Calculated properties

ordered In0.25Al0.75P [P-43m], point defect Cu_Al, ordered alloy
functional: r2SCAN
remark: the spin is unsure
unpaired electrons (charge 0): 2
unpaired electrons (charge -1): 1
unpaired electrons (charge -2): 0.0
local moment on the Cu atom (charge 0, in its PAW sphere): 0.39 μB